DFT results

Task: estimate the r2SCAN result for the (11-20) facet of Ir2Co5 [#166] (5.2 Å slab).
Answer: DOS near E_F (about ±0.2 eV) 0.842 states/eV per atom, near-E_F spin polarization -55.43 % and largest single-site spin moment (m_max) 2.065 μ_B

Task: estimate the HSE12 result for MnCo4 [#87].
Answer: DOS near E_F (about ±0.2 eV) 0.290 states/eV per atom, near-E_F spin polarization -32.67 % and largest single-site spin moment (m_max) 3.959 μ_B

Task: estimate the PBEsol result for the (100) facet of orthorhombic RuB2 (18.5 Å slab).
Answer: DOS near E_F (about ±0.2 eV) 0.246 states/eV per atom

Q: What does LDA give for a (110) film of Ti2FeIn (approximately 8 Å thick, indexed in the ordered unit cell, with Al on the outermost In sites)?
A: The DOS near E_F (about ±0.2 eV) is 0.982 states/eV per atom.

Q: What does HSE06 give for the (100) surface of Au7CuAl2 [I4/mmm] (6.2 Å film) (remark: doubtful)?
A: The DOS near E_F (about ±0.2 eV) is 0.299 states/eV per atom.

Task: estimate the r2SCAN result for the (110) surface of Mg3Ir2Ag [P4/mmm] (9.0 Å film).
Answer: DOS near E_F (about ±0.2 eV) 0.415 states/eV per atom

Task: estimate the r2SCAN result for a (001) film of BaMg2Au (approximately 13 Å thick, indexed in the ordered unit cell, with Li on the outermost Mg sites).
Answer: DOS near E_F (about ±0.2 eV) 0.602 states/eV per atom

Q: What does LDA give for a sheet of NbS2 [#187] (3 monolayers)?
A: The DOS near E_F (about ±0.2 eV) is 0.839 states/eV per atom.

Q: What does HSE06 give for the (110) facet of LaPt2SnP [#129] (4.5 Å slab) (remark: doubtful)?
A: The DOS near E_F (about ±0.2 eV) is 0.477 states/eV per atom.

Task: estimate the r2SCAN+SOC result for the (110) facet of TiNbVIr [#216] (13.1 Å slab).
Answer: DOS near E_F (about ±0.2 eV) 0.797 states/eV per atom

Task: estimate the N12 result for Cd2OSe [#36].
Answer: DOS near E_F (about ±0.2 eV) 0.066 states/eV per atom

Q: What does BEEF-vdW give for the (10-10) facet of Hf5In [#189] (14.1 Å slab)?
A: The DOS near E_F (about ±0.2 eV) is 1.102 states/eV per atom.